[DFT (PBEsol)] cubic La-Sc-Al compound LaScAl2 [Fm-3m, #225], La_Al⁰ center, vs. pure elements, 64 atoms/cell: defect formation energy = 1.3 eV
[r2SCAN+rVV10] monoclinic Nb2Zr4C3N3 [C2/m, #12], C_N⁰ center (site 1 of 2), vs. pure elements, 36 atoms/cell (remark: doubtful: it includes the strain energy of another functional's geometry): defect formation energy = 1.9 eV
[PET-OMat-S (machine-learned potential)] monoclinic scandium indium sulfide ScIn3S6 [P21/m, #11], V_S⁰ center (site 5 of 6), vs. pure elements, 40 atoms/cell: defect formation energy = 1.9 eV
[HSE06 hybrid DFT] orthorhombic Fe-Co-Al compound FeCoAl12 [Amm2, #38], V_Al⁰ center (next to 9 Al and 2 Co), vs. pure elements, 28 atoms/cell (remark: doubtful: it includes the strain energy of another functional's geometry): defect formation energy = 0.5 eV
[BEEF-vdW] monoclinic Ag-Ga-Sn compound Ag4GaSn [C2/m, #12], Ag_i⁰ center, vs. pure elements, 24 atoms/cell (remark: doubtful: it includes the strain energy of another functional's geometry): defect formation energy = 1.5 eV
[DFT-LDA] Ag4SnBi [F-43m], neutral H interstitial, 24-atom cell, from the pure elements (remark: doubtful: it includes the strain energy of another functional's geometry): defect formation energy = 0.0 eV
[r2SCAN meta-GGA] tetragonal Zr-Mo-Rh compound Zr2MoRh [P4/mmm, #123], Zr_Rh⁰ center, vs. pure elements, 32 atoms/cell: defect formation energy = 2.3 eV
[r2SCAN+D3(BJ)] monoclinic ZnCaTeO5 [C2/c, #15], V_Zn⁰ center, vs. pure elements, 32 atoms/cell: defect formation energy = 6.7 eV
[DFT (PBEsol)] tetragonal Sc-Zr-Sn compound ScZr3Sn2 [P-4m2, #115], C_i⁰ center, vs. pure elements, 24 atoms/cell: defect formation energy = -0.7 eV
[DFT (PBEsol)] trigonal La2Ag2SiSn [P3m1, #156], Ag_Si⁰ center, vs. pure elements, 24 atoms/cell (remark: doubtful: the cells may differ in a second way, such as a distortion that only some of them made, so their differences needn't come from the stated change): defect formation energy = 1.0 eV
[HSE06 hybrid DFT] trigonal rubidium scandium mercury bromide RbScHgBr6 [P312, #149], H_i⁰ center, vs. pure elements, 27 atoms/cell (remark: doubtful: it includes the strain energy of another functional's geometry): defect formation energy = 1.8 eV
[r2SCAN+D3(BJ)-ATM] tetragonal Ga7P2As5 [I-4m2, #119], Ga_P⁰ center, vs. pure elements, 28 atoms/cell (remark: doubtful: it includes the strain energy of another functional's geometry): defect formation energy = 2.6 eV
[AM05] tetragonal Cr2LaSi2C [P4/mmm, #123], O_i⁰ center, vs. pure elements, 24 atoms/cell (remark: doubtful: it includes the strain energy of another functional's geometry): defect formation energy = -1.6 eV
[r2SCAN meta-GGA] W2IrPt [P4/mmm], neutral B interstitial, 36-atom cell, from the pure elements (remark: doubtful): defect formation energy = 0.9 eV
[MACE-MPA-0 (machine-learned potential)] Ti5Al11 [P4mm], neutral Ti vacancy (site 4 of 5), 32-atom cell, Ti-rich: defect formation energy = 2.0 eV
[DFT-LDA] La2Ni4AlP3 [P-4m2], neutral P vacancy (4-fold site), 30-atom cell, from the pure elements (remark: doubtful: it includes the strain energy of another functional's geometry): defect formation energy = 3.6 eV
[DFT-LDA] cubic Nb-Mn-Rh compound Nb6MnRh [Pm-3, #200], V_Rh⁰ center, vs. pure elements, 32 atoms/cell (remark: doubtful: it includes the strain energy of another functional's geometry): defect formation energy = 4.8 eV
[MACE-MPA-0 (machine-learned potential)] hexagonal cadmium oxide CdO [P63mc, #186], V_Cd⁰ center (site 1 of 2), 32-atom simulation cell, O-rich chemical potentials: defect formation energy = 2.1 eV
[HSE06 hybrid DFT] Mg6YTi [P4/mmm], neutral Ti vacancy, 32-atom cell, from the pure elements (remark: doubtful: it includes the strain energy of another functional's geometry): defect formation energy = 0.7 eV
[BEEF-vdW] Y2MnIr4Si3 [P-4m2], neutral Ir vacancy (site 1 of 3), 30-atom cell, from the pure elements (remark: not the ground state; doubtful: it includes the strain energy of another functional's geometry): defect formation energy = 2.7 eV
[DFT-LDA] In2Ga2N3As [R3m], neutral N vacancy (next to 1 Ga), 32-atom cell, from the pure elements (remark: doubtful: it includes the strain energy of another functional's geometry): defect formation energy = 1.9 eV
[SCAN] orthorhombic cesium magnesium cadmium arsenide CsMg3CdAs3 [Pmm2, #25], Mg_Cd⁰ center, vs. pure elements, 32 atoms/cell (remark: doubtful: it includes the strain energy of another functional's geometry): defect formation energy = -0.9 eV
[DFT-LDA] tetragonal potassium silver selenide KAgSe [P4/nmm, #129], V_K⁰ center, vs. pure elements, 24 atoms/cell: defect formation energy = 2.3 eV
[r2SCAN+SOC] rhombohedral La8As3Se5 [R-3m, #166], V_La⁰ center (next to 2 As and 4 Se), vs. pure elements, 32 atoms/cell (remark: doubtful: it includes the strain energy of another functional's geometry): defect formation energy = 2.8 eV
[PET-OMAD-S (machine-learned potential)] monoclinic titanium niobium carbide Ti5Nb3C4 [Cm, #8], V_Ti⁰ center (site 1 of 4), vs. pure elements, 24 atoms/cell: defect formation energy = 4.6 eV
[r2SCAN meta-GGA] triclinic Sn8Ge2S9Se [P1, #1], Se_S⁰ center (site 2 of 9), vs. pure elements, 40 atoms/cell (remark: doubtful: it includes the strain energy of another functional's geometry): defect formation energy = 0.2 eV
[rVV10] triclinic VS2N3Br2 [P-1, #2], Vac_S⁰ center (site 1 of 2), vs. pure elements, 32 atoms/cell: defect formation energy = -0.2 eV
[PBEsol+D3(BJ)] orthorhombic Ca-Pb compound Ca2Pb [Pnma, #62], Cu_i⁰ center, 24-atom simulation cell, Pb-rich chemical potentials (remark: doubtful: it includes the strain energy of another functional's geometry): defect formation energy = 1.1 eV
[DFT-LDA] tetragonal InBa3Se4Cl [I4/mcm, #140], V_Ba⁰ center (9-fold site), vs. pure elements, 36 atoms/cell (remark: doubtful: it includes the strain energy of another functional's geometry): defect formation energy = 6.6 eV
[HSE06 hybrid DFT] triclinic USrSe2O8 [P-1, #2], V_O⁰ center (site 8 of 8), vs. pure elements, 24 atoms/cell (remark: doubtful: it includes the strain energy of another functional's geometry): defect formation energy = 2.7 eV
[optB88-vdW] orthorhombic hafnium tin telluride HfSnTe4 [Cmc21, #36], V_Sn⁰ center, vs. pure elements, 36 atoms/cell (remark: doubtful: it includes the strain energy of another functional's geometry): defect formation energy = 1.4 eV
[DFT (PBEsol)] monoclinic SnPb6Se4Te3 [Cm, #8], Se_Pb⁰ center (site 4 of 6), vs. pure elements, 42 atoms/cell (remark: doubtful): defect formation energy = 2.2 eV